DFT results

near-interface oxygen vacancy in a-HfO₂/a-In₂O₃, 1.3 Å into the amorphous In2O3 from interface 1, total charge +2, reaction: H in the O vacancy + H on a nearby anion → the vacancy + H2; HSE06 (remark: one path at one site in one model; not checked against measurements); reverse activation energy: 0.26 eV
Ge dangling bond backed by two Ge atoms and one Si atom near the interface of SiO₂ on Si₀.₂₅Ge₀.₇₅(001) at its own lattice constant, 0.5 Å into the Si0.25Ge0.75 from interface 2, total charge 0, reaction: Ge• + H2 → Ge-H + H; HSE06 (remark: one path at one site in one model; the released atom ends up bonded, not free; more than one step, with one saddle converged; this method missed its lab check); apparent activation energy relative to the separated neutral dangling bond and gas-phase H₂: 1.45 eV
gold adatom on copper (111); RPBE (remark: the same calculation in r2SCAN+rVV10 missed its lab check on metal adatoms); adsorption energy relative to the free atom (negative = bound): -2.457 eV
HfO₂(-111) (monoclinic, hydroxylated, terminal OH 2.3/nm², bridging OH 2.3/nm²), band of the bend of OH bonded to two Hf (the higher in wavenumber of 2 such; one mode per cell) at the reacting site before the step OH* + aniline → NHPh* + H2O, 1.3 nm² cell; rev-vdW-DF2 (remark: such values missed their lab check in r2SCAN+rVV10); harmonic frequency: 1080 1/cm
aqueous-phase hydrolysis of the Ge-O linkage by water in the Ge(OH)F₂-OGe(OH)₃ cluster representing GeO₂, 3 further explicit waters, in pure water, associative path; ωB97M-V/SMD//B3LYP-D4 (remark: this method missed its lab check); ΔG(separated reactants → adduct Int4) at 25 °C: 6.0 kJ mol⁻¹; G_rel of the 5th TS (Ge-O bond scission, T = 25 °C, referenced to separated reactants): 6.3 kJ mol⁻¹; Gibbs free energy change from the separated reactants to the product complex at 25 °C: -4.5 kJ mol⁻¹
zinc-blende indium(III) phosphide, substitutional Au impurity at the In site, net spin 1 μB at charge -1 and 0 μB at charge -2; r²SCAN (remark: such values missed their lab check); Franck–Condon relaxation energy in charge state -1 after a vertical transition from charge state -2: 0.11 eV; SHR in charge state -1, from the geometry of charge state -2: 8.4; effective harmonic phonon energy of the q = -1 potential energy curve in the -1/-2 configuration coordinate diagram: 11 meV; Franck–Condon relaxation energy in charge state -2 after a vertical transition from charge state -1: 0.12 eV; SHR in charge state -2, from the geometry of charge state -1: 8.8; effective harmonic phonon energy of the q = -2 potential energy curve in the -1/-2 configuration coordinate diagram: 11 meV
amorphous Si₃N₄ with 4.3×10¹⁴ cm⁻² NH₂ and 4.3×10¹⁴ cm⁻² NH, reaction N-H* + Ru(tmm)(CO)3 → N-Ru(CO)3(tmm·H)* (Ru(tmm)(CO)3 = tricarbonyl(trimethylenemethane)ruthenium) at a full inhibitor layer of HCOOH (bound by HCOOH + NH2* → CHO2* + NH3; 4.3 per nm²), 1.16 nm² cell; ωB97M-V//r²SCAN+rVV10 (remark: not checked against measurements; its edge-sharing tetrahedra may be unusually reactive; one patch of a glass that a learned potential made; the slab has a lower form); reaction energy before product desorption, relative to the separated reactants: -0.27 eV
the reaction Al(CH3CH(CH2)CH3)3* + Ta(CH3)3Cl2* → Al(CH3CH(CH2)CH3)3Cl* + Ta(CH3)3Cl* on Al-terminated Al3Ta(110); harmonic transition-state theory on optB88-vdW//rev-vdW-DF2 (remark: the same calculation in rev-vdW-DF2 missed its lab check on barriers); log10 kb (s⁻¹ per site, unit coverages) at 300 °C: -1.5
NH₂* on Si-terminated TiSi₂(021) (C49 phase, cell with a < c < b); RPBE//rev-vdW-DF2 (remark: the same calculation in rev-vdW-DF2 missed its lab check); reaction energy of formation from gaseous NH₃ and gaseous H₂: -0.89 eV
pre-reaction complex for the gas-phase abstraction reaction NbF₅ + SiCl₃ → NbF₄ + SiCl₃F, doublet; PW6B95-D3(BJ)//ωB97X-D3(BJ) (remark: not checked against measurements); enthalpy minus the summed enthalpies of the isolated reactants, all at 298 K: -19.6 kJ mol⁻¹
single Mo-for-Si substitution in the terminating Si plane of NiSi₂(111), Mo relaxes off the site; RPBE on rescaled rev-vdW-DF2 geometries (remark: the same calculation in rev-vdW-DF2 missed its lab check on pure metals); reaction energy ΔE for host + Mo(s) → Mo-substituted host + Si(s): 0.26 eV; segregation energy relative to the equivalent site 4.6 Å below the surface (negative if this site is favored): -0.41 eV
cyclo[CH(SiCl₃)CHCHCHCH]* ⟶ (Cp)* + SiCl₃* on Mo₃Si(110) with Si termination; harmonic transition-state theory on r²SCAN+rVV10//rev-vdW-DF2 (remark: the same calculation in rev-vdW-DF2 missed its lab check on barriers); log10 of the rate constant of the forward reaction in s⁻¹ at 200 °C: 6.7; log10 of the rate constant of the forward reaction in s⁻¹ at 300 °C: 7.8; log10 of the rate constant of the forward reaction in s⁻¹ at 400 °C: 8.6; log10 kb (s⁻¹ per site, unit coverages) at 300 °C: -2.5; log10 of the reactive uptake coefficient per gas-surface collision at T = 300 °C: -3.7
glassy Al₂SiO₅, reaction Si-O + NH3 → Si-NH2 + H-O of one molecule with one Si-O bond, at one 1.57 Å bond picked for a low transition state, with the attacked Si bonded to 4 O, and the leaving O to 1 Si and 1 Al at an angle of 147° to the bond; rev-vdW-DF2 on r²SCAN+rVV10 geometries (remark: the same calculation in r2SCAN+rVV10 missed its lab check on reaction energies; a learned potential made the glass; other bonds change too; the search is unsure in glasses with a metal; the attacked bond doesn't fully break); net reaction energy E_rxn (reference: molecule in vacuum and empty glass matrix, negative values favorable): 0.08 eV
monolayer of GeSe isostructural with SnS, at +2% strain along the armchair axis with the other axis held, relaxed from a polar start; r²SCAN+rVV10 (remark: not checked against measurements); armchair lattice parameter aac: 4.708 Å; a_zigzag: 3.772 Å; thickness t between the top and bottom planes of atoms: 2.60 Å; cation off-centering along the armchair direction: 0.624 Å; in-plane polarization P_2D: 502 pC/m; metal-ion effective charge averaged over its polar off-centering: 4.5 e
aluminum antimonide (F-43m, No. 216), extrinsic stacking fault (ESF) on (111), repeated every 46 Å; TASK on r²SCAN geometries (remark: not checked against measurements; a shift away from the gap comes only from the repetition); computed bandgap narrowing: 0.005 eV; valence-band offset relative to the perfect crystal (positive when the edge is higher): 0.021 eV; conduction-band-edge shift with respect to the defect-free crystal, ΔE_CBM: 0.016 eV
amorphous In-Ga-Zn oxide (In:Ga:Zn = 3:1:1), In atom (bonded to 6 O at 2.12 to 2.32 Å), defect-free, quenched sample 2; LAK on r²SCAN geometries (remark: such values missed their lab check, which had only other elements; a learned potential made the glass); nuclear quadrupole interaction constant C_Q(¹¹⁵In): -197 MHz
V_O with 2 N substituted for 2 adjacent O near the amorphous SiO₂/amorphous InGaZnO₄ interface (model 2), 0.4 Å into the amorphous SiO2 from interface 1; r²SCAN (remark: one site in one model; shallow levels aren't counted; a nearby site is lower; a lower state of another sort isn't counted; includes a wider rearrangement of the stack); thermodynamically stable charge state with EF at the valence band maximum of amorphous InGaZnO₄: 1 e; equilibrium defect charge in the n-type limit, EF = EC of amorphous InGaZnO₄: 0.00 e
W on Ga's site with added H near the interface of amorphous HfO2 on amorphous InGaZnO4, 2.8 Å into the amorphous InGaZnO4 from interface 1; HSE06 (remark: one site in one model; includes a wider rearrangement of the stack; an unsure charge correction; not checked against measurements); reaction energy for defect passivation using H₂ molecules as source or sink of atoms, Fermi level at the middle of the amorphous InGaZnO₄ band gap (exothermic negative): -2.64 eV
free-standing (110) film of 5 cation layers cut from zinc blende (F-43m) ZnO, indexed on a 4.5 × 4.5 × 4.5 Å cell, bare; r²SCAN+rVV10 (remark: not checked against measurements); layer-averaged cation Bader charge (cation layer 1 from the surface, mean of top and bottom): 1.22 e; layer-averaged cation Bader charge (cation layer 2 from the surface, mean of top and bottom): 1.25 e; layer-averaged cation Bader charge (cation layer 3 from the surface, mean of top and bottom): 1.25 e
neutral Te atom interacting with a neutral Xe atom in vacuum, lowest electronic state found; scalar-relativistic r²SCAN; HOMO eigenvalue at an interatomic distance of 0.8 Å: -3.78 eV; HOMO eigenvalue at an interatomic distance of 0.9 Å: -3.44 eV; HOMO eigenvalue at an interatomic distance of 1 Å: -3.60 eV; HOMO eigenvalue at an interatomic distance of 1.1 Å: -3.93 eV; HOMO eigenvalue at an interatomic distance of 1.2 Å: -4.16 eV; HOMO eigenvalue at an interatomic distance of 1.3 Å: -4.31 eV
gaseous Mo(NtBu)Cl, name: (tert-butylimido)chloromolybdenum; ωB97X-D3(BJ); Hirshfeld partial charge on molybdenum: 0.48 e; Hirshfeld charge q(NtBu): -0.17 e; Hirshfeld partial charge on chlorine: -0.31 e; Hirshfeld spin population on the Mo atom: 3.04; Hirshfeld spin population of the tert-butylimido group: -0.10; Hirshfeld spin population on the Cl atom: 0.06
fluorite calcium fluoride, C interstitial; DD-RSH-CAM (remark: a lower state may be missing; this method missed its lab check on levels); zero-phonon line for hole capture in charge state +1: 6.77 eV; E_rel (h⁺ capture at q = +1): 2.96 eV; mean phonon energy Eph for capture of a hole by the +1 charge state: 66 meV; Huang–Rhys factor (lower bound) for hole capture in the +1 charge state: 44.9; ΔEb (classical, nonradiative hole capture, q = +1): 1.22 eV; peak photon energy emitted if hole capture by the +1 charge state is radiative: 3.81 eV
galena (PbS) (Fm-3m), Sn on Pb's site; HSE06; dNN(Sn–S) at q = +2: 2.58 Å; displacement of Sn from the lattice site in charge state +2: 0.00 Å
bixbyite indium(III) oxide (Ia-3, No. 206), substitutional W impurity at the In site, C2-symmetric In site, charge +3; HSE06; nearest-neighbor W–O distance (2 O atoms): 1.86 Å; W–O stretching force constant for the 2 nearest O neighbors: 17.2 eV/Å²; d(W–O) for the 3rd–4th nearest O atoms: 1.88 Å; W–O stretching force constant for the 3rd to 4th nearest O atoms: 16.4 eV/Å²; W–O distance (5th to 6th nearest O atoms): 2.11 Å; W–O stretching force constant for the 5th to 6th nearest O atoms: 1.8 eV/Å²
α-cristobalite SiO₂(101) slab bearing 4.9 single silanols (≡Si-OH) per square nanometer of surface, gain peak (mostly the O-H stretch of hydrogen-bonded OH bonded to Si; the higher in wavenumber of 2 such) in the infrared difference spectrum (after less before, reacting groups only, field normal to the surface, 20 cm-1 line width) of the step O-H* + HfCp(NMe2)3 → O-Hf(C5H5)(NMe2)2* + HNMe2, 1.6 nm² cell; r²SCAN+rVV10 (remark: such values missed their lab check in r2SCAN+rVV10; the product may have lower forms); harmonic frequency: 3538 1/cm
scandium monosilicide (Cmcm, No. 63), 0.2 at.% excess Si; RPBE + dilute-defect thermodynamics (remark: the same calculation in r2SCAN missed its lab check on diffusion in compounds); Q_eff (Sc vacancy, ∥ c, 300 °C), formation plus migration: 2.71 eV; Q_eff (Si vacancy, ∥ c, 300 °C), formation plus migration: 3.86 eV; Arrhenius activation energy of Dc for the Sc antisite-vacancy pair at 300 °C, including defect formation and migration: 10.41 eV; Q2V,eff (∥ c, 300 °C), E_f,2V + Em,2V: 4.41 eV; c-axis effective activation energy for diffusion mediated by Sc interstitials at 300 °C, E_f + Em: 7.67 eV; c-axis effective activation energy for diffusion mediated by Si interstitials at 300 °C, E_f + Em: 2.99 eV
thermal ALD of NiSi on Ni/Si-terminated NiSi(111) from Ni(PF3)4, then SiHCl3, then H2, doses: 10 Pa for 2 s then 100 Pa for 10 s then 100 Pa for 10 s, with 5 s purges; a mean-field microkinetic model on rev-vdW-DF2 (worse than guessing on published processes) (remark: this model missed its lab check; no growth of NiSi; that may be false, as this functional puts deposition too far uphill); net Ni deposition per ALD cycle at 400 °C: 0.00 atoms/nm²; net Si deposition per ALD cycle at 400 °C: 0.00 atoms/nm²
Pb-doped tetragonal (P42/nmc) Hf₀.₅Zr₀.₅O₂ with Pb on 6.25% of cation sites and compensating vacancies on 3.12% of O sites, stress-free, one quasi-random Hf15Zr15Pb2O62 cell; r²SCAN (remark: not checked against measurements; the tetragonal cell is distorted, and is tetragonal only on average); mean high-frequency relative permittivity: 4.95
a single Ru adatom on Co(0001) with Ir in a quarter of its top layer; RPBE (remark: not checked against measurements; the added element's arrangement is assumed); lowest hopping diffusion barrier: 0.337 eV
W (110), bare, reaction Ru(EtCp)2 → Ru(EtCp)* + EtCp* (Ru(EtCp)2 = bis(ethylcyclopentadienyl)ruthenium) at a full inhibitor layer of pyridine (bound by pyridine → C5H4N* + ½ H2; 4.7 per nm²), 1.48 nm² cell, gas at 10 Pa; transition-state theory on rev-vdW-DF2//r²SCAN+rVV10 (remark: not checked against measurements; from a constrained structure, not a true saddle; the inhibitors move aside, over an unknown barrier; with estimated vibrations); log k (base 10, k in s⁻¹) for the surface reaction from the adsorbed state at 250 °C: -64.3
aqueous cleavage of the B-O bond of [B(OH)2(OOH)-OH]⁻ by H2O2 (keeping its O-O bond), 3 further explicit waters, etchant at 1 mol/L, dissociative path; ωB97M-V/SMD//B3LYP-D4 (remark: this method missed its lab check); complexation free energy at 25 °C (reactant complex minus separated reactants): 9.0 kJ mol⁻¹; Gibbs energy of the first transition state relative to the separated reactants (B-O breaks and H transfer, 25 °C): 63.4 kJ/mol; ΔG(intermediate) vs. separated reactants (bond broken, site left vacant, 25 °C): 32.1 kJ mol⁻¹; G_rel(TS2) at 25 °C (B–O bond making, isolated reactants = 0): 56.0 kJ mol⁻¹; Gibbs free energy change from the separated reactants to the product complex at 25 °C: 3.5 kJ mol⁻¹
vacant S site near the amorphous HfO₂/monolayer WS₂ interface, 1.5 Å into the monolayer WS2 from interface 1, total charge 0, reaction: the S vacancy + H2 → 2 H on its cations; HISS (remark: one path at one site in one model; not checked against measurements); relative energy of the initial state (zero: separated neutral site and H₂ gas molecule): 0.31 eV; FS energy referenced to the separated reactants, neutral site and gas-phase H₂: -0.40 eV